First-principles data

We ran optPBE-vdW on a (110)-cut slab of Pd₄AuCu (thickness of about 12 Å, with substitution of the outermost Au by Ag) and found that its vacuum work function is 5.2 eV.
When a neutral magnesium-on-scandium antisite (MgSc) in orthorhombic MgScZr₂ in Pmm2, no. 25 (calculated in a cell of 32 atoms) is calculated with r2SCAN, the mean radial displacement of the defect's first coordination shell (positive outward) is -0.008 Å and the max. displacement of host atoms is 0.076 Å.
When CaPdP in Amm2 is calculated with r2SCAN, the lattice parameter b is 4.074 Å, the c-axis lattice parameter is 7.061 Å, the mass per unit volume is 4.943 g/cm3, the average distance from each atom to its closest neighbor is 2.613 Å and the average distance between P and its 3 nearest neighbours is 2.353 Å.
When monoclinic CoCuAl in P2₁/m, no. 11 is calculated with r2SCAN, the average volume per atom is 12 Å³/atom.